Computed values

Compound, Case, Functional, Remark, O K-edge absorption intensity at the top of peak 1 of 2 (as a cross section) [Mb], X-ray absorption cross-section σ at the 2nd of 2 O K-edge peaks [Mb]
low-density a-InGaZnO4 (ρ = 5.53 g/cm³), "mean spectrum of 8 random O atoms, non-defective cell, melt-quench realization 3, spectrum broadened by 1 eV, photon energies calibrated using the experimental ZnO peak", LAK with a full core hole on r2SCAN geometries, not checked against measurements; a learned potential made the glass, 0.93, 0.70